Calculated properties

[hybrid DFT (HSE06)] MoO2ICl (Cc, No. 9): calculated band-gap energy = 1.19 eV